Simulation summary

ordered Mg₀.₅Hg₀.₅B₂C₂ [#10]
functional: PBE
average of the 14 shortest interatomic distances from the Hg site: 3.456 Å